First-principles data

hexagonal Sc₃Ru₃AlGe₂ (P6̄2m) / r2SCAN / mean Bader charge on scandium atoms 1.58 e / mean Bader charge on ruthenium atoms -1.46 e / mean Bader charge on aluminum atoms 1.69 e / mean Bader charge on germanium atoms -1.02 e
tetragonal Ba₂Pt₃AgSi₄ (P4̄m2) / r2SCAN / electronic DOS at the Fermi energy 0.49 per eV per atom
Na2MgNpS4 (P2/m) / r2SCAN / Np-site μ_spin magnitude (incl. SOC) 2.76 μ_B
Chevrel-phase NdMo₆S₈ / r2SCAN / ρ × λ (worst axis) 88.3 ×10⁻¹⁶ Ω m²
monoclinic FrPdPo (C2/m) / r2SCAN+rVV10 / bare intraband plasma frequency ħω_p 2.87 eV / minimum unscreened plasma energy over polarizations 0.32 eV / solar absorptance of an opaque sample 70 % / luminous transmittance T_lum for a 10 nm thin film 72 % / average interband dielectric loss factor ε″ over the 800–2500 nm band 3.0
tetragonal CeOsSi₃ (I4mm) / r2SCAN / bulk modulus K 123 GPa
monoclinic MgAtBr (C2/m) / HSE06 / theoretical bandgap energy 3.49 eV
trigonal RaFeIO₆ (P312) / r2SCAN / electron effective mass in the ab plane 1.9 m₀ / electron effective mass along [001] 6.6 m₀
monoclinic UO₂(C₂O₄)·3H₂O (P2₁/c) / r2SCAN+rVV10 / conduction-band effective mass at 27° from [101] 38 m₀
triclinic K₂Ni₂HfSe₄ (P1̄) / r2SCAN / effective electron mass in the a direction 0.23 m₀ / effective electron mass at 9° to the c direction 0.77 m₀ / effective mass of electrons (9° from the normal to the a–c plane) 4.5 m₀
orthorhombic V₁₂Al₃Ge (Pmmm) / r2SCAN / log-log slope of magnetic moment versus volume 7.31 / K 130 GPa
C2H6AlCl3Te (Pbcm) / r2SCAN+rVV10 / electron DOS effective mass 1.6 m₀ / 300 K effective density of conduction-band states NC 5.2e+19 per cm³ / gap to the next-higher conduction band 0.00 eV / hole effective mass 2.8 m₀ / density-of-states mass md* for holes 5.5 m₀ / 300 K effective density of valence-band states NV 3.3e+20 per cm³
tetragonal BaPtGa₆ (P4/mmm) / r2SCAN / R at λ = 450 nm 53 % / R at λ = 550 nm 53 % / R at λ = 633 nm 57 % / R at λ = 650 nm 57 %
rhombohedral Pt₃AuB (R3̄m) / r2SCAN / ωp 5.98 eV / square root of the mean-square Fermi velocity 8.01 ×10⁵ m/s / interconnect figure of merit ρλ 11.7 ×10⁻¹⁶ Ω m² / min. plasma freq. 4.86 eV / largest principal plasma frequency 6.47 eV / resistivity–mean free path product along the best axis 10.1 ×10⁻¹⁶ Ω m²
monoclinic Rb₃Na₂LiI₆ (C2/m) / r2SCAN+rVV10 / magnitude of e²qQ/h at the Li site 0.018 MHz / highest nuclear quadrupole resonance frequency of lithium 0.009 MHz
tetragonal MgAg₂Zn (P4/mmm) / r2SCAN / E_form -0.12 eV/atom